At the ωB97M-V//ωB97X-D3(BJ) level, the vapor-phase elimination of atomic F from MoF3 to give MoF2 (remark: not checked against measurements) shows a BDE(0 K) of 5.45 eV.

According to ωB97M-V/SMD//B3LYP-D4, Si–C scission (cluster: SiF3-CH3, model for: low-k SiCOH, etchant: aq. F⁻) (1 M etchant, 2 more waters treated explicitly, associative channel) (remark: this method missed its lab check) has an E_el(reactant complex) − E_el(separated reactants) of -13.8 kJ mol⁻¹, an E_elec rel. to isolated reactants (INT, adduct) of -77.2 kJ mol⁻¹, an electronic energy of the second transition state relative to the separated reactants (Si-O forms, Si-C breaks and H transfer) of 55.1 kJ/mol and an electronic energy of the product complex relative to the isolated reactants of -172.6 kJ mol⁻¹.

At the HSE06 + transition-state theory with a kT/h prefactor level, vacant O site near the boundary between non-crystalline SiO2 and non-crystalline InGaZnO4 (0.7 Å into the amorphous InGaZnO4 from interface 2, total charge +1, reaction: H in the O vacancy → the vacancy + H on a nearby anion) (remark: one path at one site in one model; the reactants have a lower arrangement; not checked against measurements) shows a log₁₀ of the forward reaction rate (s⁻¹) including zero-point energy at 125 °C of -3.1 and a log₁₀ of the forward reaction rate (s⁻¹) including zero-point energy at 400 °C of 3.7.

According to transition-state theory on r2SCAN+rVV10, one CO molecule in amorphous SiOCN with 11 at.% H (Si40O40N18C10H14 model) (at one cell's bottleneck, in a ring of 9 Si, 3 C, 3 N and 3 O atoms, centred 2.23 Å from the nearest atom of the undisturbed glass, closest contact O to H 2.38 Å) (remark: not checked against measurements; the glass is a bond-switching model; for the intact gas, which may also react with the glass; the barrier is only a lower bound for its path; uncertain by an order of magnitude or more; a real film may be far more permeable) has a decadic logarithm of the gas permeability coefficient in mol·m⁻¹·s⁻¹·Pa⁻¹ for that cell at infinite dilution and 25 °C of -27.3, a decadic logarithm of the gas permeability coefficient in mol·m⁻¹·s⁻¹·Pa⁻¹ for that cell at infinite dilution and 200 °C of -22.8 and a decadic logarithm of the gas permeability coefficient in mol·m⁻¹·s⁻¹·Pa⁻¹ for that cell at infinite dilution and 400 °C of -20.4.

At the r²SCAN level, an O atom (bonded to 1 In, 1 Ga and 2 Zn at 1.87 to 2.29 Å) in a-InGaZnO4 (low density, 5.24 g/cc) (quenched sample no. 1, free of defects) (remark: such values missed their lab check; a learned potential made the glass) shows a C_Q(¹⁷O) of 1.97 MHz and an EFG asymmetry parameter η of 0.22.

According to DD-PBE0, an O vacancy in amorphous In-Zn oxide (In:Zn = 1:5) (remark: a learned potential made the glass; not checked against measurements) has a standard deviation across samples of the long-range diffusion barrier starting from the lowest-energy site, charge +2 of 0.25 eV.

According to RPBE on rescaled r2SCAN geometries, a suspended (111)-oriented film, 2.2 nm in thickness, of cubic rhodium (Rh) in Fm-3m (10-layer slab) (remark: functionals differ widely on its moments) has a highest atom-resolved magnetic moment of 0.00 μB.

According to RPBE + defect scattering theory, off-center O on Si's site in Mo3Si in Pm-3n (remark: not checked against measurements) has a residual resistivity increase per at.% of defects, dilute limit of 16.9 μΩ cm per at.%.

At the r2SCAN with a full core hole level, an O atom (neighbours Ga at 1.90 Å (which has 4 O), Zn at 1.94 Å (4 O), Zn at 1.98 Å (3 O), Zn at 2.05 Å (3 O); 3.17 Å from the defect) at an O vacancy (charge 0; the missing O was bonded to 4 Zn; nearest metals Zn at 1.5 Å, Zn at 1.8 Å, Zn at 1.9 Å, Zn at 3.2 Å and Zn at 3.3 Å) in amorphous In-Ga-Zn-O (In:Ga:Zn = 1:1:4) (remark: such values missed their lab check; a learned potential made the glass) shows an O K-edge onset energy relative to that of the same atom in the defect-free cell of -0.37 eV and an O K-edge absorption centroid shift relative to the same atom without the defect of -0.05 eV.

At the HSE06 on r2SCAN geometries level, the 12 Zn atoms in amorphous In-Ga-Zn-O (In:Ga:Zn = 3:2:1) (quenched sample no. 2, free of defects) (remark: such values missed their lab check; a learned potential made the glass) shows a mean absolute ⁶⁷Zn NQCC (C_Q) over all Zn nuclei of 22.2 MHz, a site-averaged magnitude of the ⁶⁷Zn NMR quadrupolar coupling C_Q (8 sites with 4 O in the first coordination shell) of 23.0 MHz and a site-averaged magnitude of the ⁶⁷Zn NMR quadrupolar coupling C_Q (4 sites with 5 O in the first coordination shell) of 20.5 MHz.

At the ωB97X-D3(BJ) level, gaseous TaCpCl4 (name: tetrachloro(cyclopentadienyl)tantalum) shows a q_Hirshfeld(Ta) of 0.56 e, a cyclopentadienyl Hirshfeld charge q(Cp) of 0.23 e and a Hirshfeld charge q(Cl) per atom of -0.20 e.

According to LAK on r2SCAN geometries, In2O3 in the Ia-3 structure with 3.12% substitution of In by Y (9.5×10²⁰ cm⁻³) (neutral impurity under periodic boundary conditions, site surrounded by 6 O, site-symmetry group 2, cell held at the undoped r2SCAN lattice, without spin-orbit coupling) (remark: not checked against measurements; another form is close in energy, and other methods may prefer it) has an energy shift of the top of the valence band on doping, with the cores of the host atoms lined up of -0.016 eV, a spectral weight retained by the valence band edge of 97 %, an Y character of the VBM of 0.2 %, a ΔE_C on doping (host-core aligned) of 0.095 eV, a Bloch spectral weight of the CB edge of 96 % and an Y share of the CB edge of 0.7 %.

At the ωB97X-D3(BJ) level, gaseous HfFCl2 (name: dichlorofluorohafnium) shows a q_Hirshfeld(Hf) of 0.67 e, a q_Hirshfeld(F) of -0.26 e, a Hirshfeld charge q(Cl) per atom of -0.20 e, a Hirshfeld spin population ρ_spin(Hf) of 0.95, a Hirshfeld spin population ρ_spin(F) of 0.01 and a spin population (Hirshfeld) of each chlorine atom of 0.02.

At the rev-vdW-DF2 level, the reaction Ni(CO)3* → Ni(CO)2* + CO* on Ni-terminated δ-Ni2Si(100) (axes b < a < c) (remark: this method missed its lab check) shows an activation energy (E_a) relative to the adsorbed reactant state of 0.37 eV.

According to ωB97M-V//ωB97X-D3(BJ), the gas-phase dissociative electron attachment e⁻ + BiMe3 → BiMe2⁻ + CH3 (remark: not checked against measurements) has a thermochemical onset at 0 K of 1.28 eV.

At the HISS + transition-state theory with a kT/h prefactor level, vacant O site near the boundary between non-crystalline Al2O3 and non-crystalline InGaZnO4 (2.0 Å into the amorphous Al2O3 from interface 2, total charge +1, reaction: H in the O vacancy → the vacancy + H on a nearby anion) (remark: one path at one site in one model; an end point may not be fully relaxed; not checked against measurements) shows a log₁₀ of the forward reaction rate (s⁻¹) including zero-point energy at 125 °C of -23.7, a log₁₀ of the forward reaction rate (s⁻¹) including zero-point energy at 400 °C of -8.5, a log10(k_rev/s⁻¹) with zero-point energy correction at 125 °C of 6.9 and a log10(k_rev/s⁻¹) with zero-point energy correction at 400 °C of 9.6.

According to r2SCAN molecular dynamics, the Si PKA in silicon nitride (Si3N4) (structure: β-Si3N4, coordination: 4 N, cell: 182 atoms, temperature: 0 K, knock-on direction: [0.23 0.03 -0.26 1], angle from direction to a bonded neighbor: 60°, impact parameter: 1.2 Å to N 3.4 Å ahead) has a highest kinetic energy reached by any atom except the primary knock-on atom after a recoil of 32.6 eV of 3.2 eV and a highest kinetic energy reached by any atom except the primary knock-on atom after a recoil of 35.7 eV of 2.6 eV.

At the r2SCAN+rVV10 level, wurtzite Al0.75Sc0.25N with La on 16.7% of the cation sites ((0001) film at +1% biaxial strain, one quasi-random Al28Sc12La8N48 cell) shows a density ρ of 4.137 g/cc, an effective polar phonon wavenumber perpendicular to c of 479 1/cm and an effective frequency of polar phonons polarized along c of 408 1/cm.

According to ωB97M(2)//PBE0-D3(BJ), the gas-phase reaction SnHI3 → SnHI2 + I has a BDE_298 of 247.0 kJ mol⁻¹.

At the RPBE//rev-vdW-DF2 level, the bond scission of adsorbed CHCHCHCHC that gives CCHCHCHC* and H* on cobalt (0001) shows an activation energy (E_a) relative to the adsorbed reactant state of 0.25 eV.

At the scalar-relativistic CCSD(T) level, an isolated system of one neutral nickel atom and one neutral tungsten atom (lowest state found, E(AB) − E(A) − E(B)) (remark: not checked against measurements; less sure, as one determinant describes the pair poorly) shows an interaction energy at a separation of 0.7 Å of 715.1 eV and an interaction energy at a separation of 0.9 Å of 228.0 eV.

At the r²SCAN level, an O atom (bonded to 2 Ga and 1 Zn at 1.86 to 2.00 Å) in amorphous Ga-Zn-O with Ga:Zn = 2:1 (quenched sample no. 1, free of defects) (remark: such values missed their lab check; a learned potential made the glass) shows a C_Q(¹⁷O) of 3.22 MHz and an EFG asymmetry parameter η of 0.72.

According to LDA, tetragonal (P42/nmc) HfO2:Ca with Ca at a cation-site fraction of 3.12% and compensating V_O at an O-site fraction of 1.56% (cell and ions relaxed to zero stress, single Hf31CaO63 SQS cell) (remark: the same calculation in r2SCAN+rVV10 missed its lab check) has an energy difference from the polar Pca2_1 phase, E − E(Pca2_1) of 45.5 meV per formula unit.

According to ωB97M-V//PBE0-D3(BJ), the gas-phase reaction Hf(OMe)4 → Hf(OMe)3 + OMe (remark: not checked against measurements) has a BDE_298 of 482.4 kJ mol⁻¹, a Δ_rG (298 K, 1 bar) of 421 kJ mol⁻¹, a Δ_rG (500 K, 1 bar) of 375 kJ mol⁻¹ and a Δ_rG (700 K, 1 bar) of 329 kJ mol⁻¹.

According to r2SCAN+rVV10, HfCl4 adsorbed on bare α-Al2O3(1-102) (coverage 0.82 per nm², intact) has an adsorbate net charge from Bader analysis of -0.29 e and a ΔE_vac on adsorption of 1.00 eV.

According to ωB97M-V//ωB97X-D3(BJ), gaseous PH2PH (remark: not checked against measurements) has an adiabatic electron affinity of 1.56 eV.

According to transition-state theory on r2SCAN+rVV10 (no better than guessing on published processes), the initial uptake of MoO2Cl2 with no inhibitor on bare Mo(110) versus amorphous InGaZnO4 with 6.9 OH per nm² (precursor at 10 Pa) (remark: this method missed its lab check on sticking probabilities; first steps on ideal surfaces, not a film's selectivity; one patch of a glass that a learned potential made; the limits are for a further step that takes 1 s or no time; the slab has a lower form; this approach missed its lab check on selectivity; uptake on InGaZnO4 may be too high; uptake on Mo(110) may be too high) has a lower limit of log_10[R_uptake(Mo(110))/R_uptake(InGaZnO4)] at 400 °C of 0.0, a lower limit of log_10[R_uptake(Mo(110))/R_uptake(InGaZnO4)] at 550 °C of 0.0, an upper end of the range of log10(rate on Mo(110) / rate on InGaZnO4) for uptake at 400 °C of 1.7 and an upper end of the range of log10(rate on Mo(110) / rate on InGaZnO4) for uptake at 550 °C of 4.4.

At the rev-vdW-DF2 level, the bond scission of adsorbed CH3NHCH that gives CH3NHC* and H* on iridium (111) (remark: not checked against measurements) shows a ΔE of reaction with adsorbates at infinite separation of -0.24 eV.

According to PBEsol ΔSCF on HSE06 geometries, a Si atom (bonded to 4 O at 1.61 to 1.62 Å; 5.9 Å into the amorphous SiO2 from the interface) in a stack of SiO2 on the (001) surface of Si0.5Ge0.5 constrained in plane to the silicon lattice (remark: atoms' shifts narrowly missed their lab check; one small model of the interface; the alloy is an ordered stand-in; the frozen core made Si's shifts 12% too large in test molecules; includes this model's interface dipole) has a Si 2p BE shift (reference: mean peak position inside the Si0.5Ge0.5) of 3.88 eV, a Si 2p BE shift due to initial-state effects, relative to the average BE inside the Si0.5Ge0.5 of 1.46 eV and a final-state part of the Si 2p CLS (vs. Si0.5Ge0.5 interior mean) of 2.42 eV.

According to r2SCAN+rVV10, an α-In2Se3-type monolayer of Ga2Se3 in its polar form (the polar form is taken with its fourfold metal below and sixfold above, in an applied vertical field D/ε0, positive upward, atoms held fixed, steps are vacuum above minus below, without the applied field's own drop) (remark: not checked against measurements) has an electrostatic potential step Δφ at -2 V/nm of -2899.5 mV, an electrostatic potential step Δφ at -1 V/nm of -2092.6 mV, an electrostatic potential step Δφ at -0.4 V/nm of -1608.3 mV, an electrostatic potential step Δφ at 0 V/nm of -1285.3 mV, an electrostatic potential step Δφ at 0.4 V/nm of -962.3 mV and an electrostatic potential step Δφ at 1 V/nm of -477.7 mV.

According to PBE0-D3(BJ)//ωB97X-D3(BJ), the gas-phase electron-impact dissociative ionization GeF2(OH) + e⁻ → OH⁺ + GeF2 + 2e⁻ (remark: not checked against measurements) has a thermochemical onset at 0 K of 14.89 eV.

According to transition-state theory on RPBE with r2SCAN+rVV10's prefactor, a single W adatom at a step along the close-packed direction of W(110) (remark: the same calculation in r2SCAN+rVV10 missed its lab check on barriers; the prefactor is assumed, and may be tenfold off) has an exchange rate per path for step descent at 25 °C of 1.2e-09 s⁻¹, an exchange rate per path for step descent at 100 °C of 2.1e-05 s⁻¹, an exchange rate per path for step descent at 250 °C of 1.4 s⁻¹ and an exchange rate per path for step descent at 400 °C of 690 s⁻¹.